Calculated properties

r²SCAN+rVV10//rev-vdW-DF2 predicts that the reaction CH2NH2* → CH2* + NH2* on Mo(321) (remark: not checked against measurements) has a reaction energy for separately adsorbed reactants and products of -1.30 eV. rev-vdW-DF2//r²SCAN+rVV10 predicts that the reaction ethanedithiol → S* + C2H4* + S* + H* + H* (in which further bonds part too; ethanedithiol = 1,2-ethanedithiol) on bare tungsten(110) (1.13 nm² cell) (remark: not checked against measurements; other bonds change too) has a ΔE_r for forming the adsorbed products from the non-interacting reactants, with the surface annealed of -8.65 eV. r²SCAN+rVV10//rev-vdW-DF2 gives cyclo[C(CH2CH3)(O)CCHCHCH]* → cyclo[C(CH2CH3)(O)CCCHCH]* + H* on Ru(10-15) (remark: not checked against measurements) a reaction energy for separately adsorbed reactants and products of -0.26 eV. optB88-vdW//r²SCAN+rVV10 predicts that the reaction butanal → C4H8O* (in which the surface's O-Si bond parts) on OH-terminated amorphous SiO2 (4.1 OH nm⁻²) (1.45 nm² cell) (remark: not checked against measurements; one patch of a glass that a learned potential made; the slab has a lower form) has an E(adsorbed products) − E(separated reactants) of -1.51 eV. r²SCAN+rVV10//rev-vdW-DF2 predicts that the reaction CHCHO* → HCO* + CH* on Rh(211) (remark: not checked against measurements; the slab's lower magnetic state isn't used) has a reaction energy for separately adsorbed reactants and products of -0.71 eV. rev-vdW-DF2//r²SCAN+rVV10 gives the reaction O-H* + ZrCp(NMe2)3 → O-Zr(NMe2)3* + CpH (first ligand exchange) on hydroxylated monoclinic ZrO2(-111) surface with a bridging OH density of 4.5 nm⁻² (1.33 nm² cell) (remark: not checked against measurements) a reaction energy ΔE, separated reactants → separated products of -1.95 eV, a reaction energy excluding product desorption (separated reactants to adsorbed products) of -2.51 eV and an energy required to desorb the gaseous product of 0.56 eV. ωB97M-V//r²SCAN+rVV10 gives the etch step (*Si)SiH2F → *SiF + SiH2(g) (SiH2 leaving) on Si(111) with every top Si atom bearing a single H (1.15 nm² cell) (remark: r2SCAN+rVV10 missed its lab check on desorption; a structure isn't fully relaxed) a ΔE_r for forming the separated products of 2.81 eV. r²SCAN+rVV10//rev-vdW-DF2 predicts that the reaction between RuF5 and SiH3 adsorbates giving surface-bound RuF4 and SiH3F on the (110) face of CsCl-type RuSi terminated by both ruthenium and silicon (remark: this method puts whole depositions too far uphill) has a reaction energy for separately adsorbed reactants and products of -1.03 eV. rev-vdW-DF2 gives Mo(NH2)F2* dissociation to Mo(NH2)F* and F* on the Mo/N termination of β-Mo2N(001) (remark: this method puts whole depositions too far uphill) a reaction energy for separately adsorbed reactants and products of 0.06 eV. ωB97M-V//r²SCAN+rVV10 gives the reaction O-H* + Si2H6 → O-SiH2(SiH3)* + H2 on OH-terminated amorphous Al2O3 (7.2 OH nm⁻²) (1.11 nm² cell) (remark: not checked against measurements; includes a surface proton's move; one patch of a glass that a learned potential made; the slab has a lower form) an E(adsorbed products) − E(separated reactants) of -0.45 eV, an overall reaction energy, separated reactants to separated products of -0.35 eV, an energy of the separated products relative to the separated reactants, with surface annealing of -1.14 eV and an energy of desorption of the volatile product of 0.10 eV. RPBE//rev-vdW-DF2 predicts that the elementary step SiH3SiHSiH3* → SiH3SiH* + SiH3* on CoSi2(110) with mixed Co/Si termination (remark: not checked against measurements; an adsorbate has partly split) has a reaction energy for separately adsorbed reactants and products of -0.50 eV. RPBE//rev-vdW-DF2 gives C–O bond cleavage in chemisorbed CO, leaving C and O adatoms on Ni(111) (remark: not checked against measurements) a reaction energy for separately adsorbed reactants and products of 1.51 eV.